formula, case, method, remark, nearest-neighbor W-F distance (charge state -1) [angstrom]
sellaite (magnesium fluoride), W interstitial, r²SCAN, this charge state isn't settled, 2.27